Simulation summary

formula	symmetry	case	functional	remark	result
O2 Rb5 Rh1 Te1	P4/mmm	-	DFT (PBEsol)	without LO-TO splitting	highest phonon wavenumber at q = 0 (without LO–TO splitting) 680 1/cm
Al11 Ti5	P4mm	uniaxial strain ∥ [110]: +3.6%, transverse dimensions constant	DFT (r2SCAN)	-	average DOS within approximately ±0.4 eV of the Fermi level 0.452 states/eV per atom; strain-induced change in total energy 13.63 meV/atom; uniaxial tensile stress (negative in compression) 7.563 GPa
Ca1 Cd3 O4	Cmmm	biaxial ε∥ = -0.5%, (001) plane	PET-MAD-S 1.6 (machine-learned potential)	-	mean atomic volume 13.1 Å³/atom
Sb2STe2	P2/m	-1% uniaxial strain along [010]	B3PW91	-	energy at which optical absorption first reaches 10 per micrometre 1.414 eV; power reflection coefficient at 589 nm 60.17 %; index of refraction n for 589 nm light 6.311; absorption index k at 589 nm 3.150; index of refraction n for 193 nm light 1.032; absorption index k at 193 nm 1.834
ZrNi3Ge2	P63/mmc	-	PET-OMat-S (machine-learned potential)	-	arithmetic mean of the Voigt and Reuss shear moduli 57.75 GPa; aggregate Young's modulus Y (VRH) 154.3 GPa; C11 260.6 GPa; C12 160.7 GPa; C13 103.1 GPa; C33 192.6 GPa
Al5 Ti1 Zn2	C2/m	-	DFT (PBEsol)	without LO-TO splitting	highest phonon wavenumber at q = 0 (without LO–TO splitting) 347 1/cm
RuCoAg2Al6	P3m1	-3.6% biaxial strain in the (10-10) plane, other dimensions held	DFT (r2SCAN)	-	average DOS within approximately ±0.2 eV of the Fermi level 0.322 states/eV per atom; strain-induced change in total energy 43.38 meV/atom; mean biaxial stress (tension positive) -13.27 GPa
Pd1 Se1 Te3 W1	P3m1	-	PET-OMAD-S (machine-learned potential)	-	C44 18.03 GPa; ν_VRH 0.365; polycrystalline P-wave velocity 2.943 km s⁻¹; polycrystalline transverse sound velocity 1.357 km s⁻¹; elastic-constant Debye temperature TD 159.2 K